DFT results

formula & symmetry & theory & Bi 6s PDOS per atom integrated over occupied states & occupied Bi 6s band center relative to the Fermi level [eV] & Bi 6p PDOS per atom integrated over occupied states & occupied Bi 6p band center relative to the Fermi level [eV] \\
\hline
Sr$_2$Ag$_4$InBi$_3$ & P$\bar{4}$m2, no. 115 & r2SCAN+rVV10 & 1.8 & -11.19 & 4.1 & -2.69 \\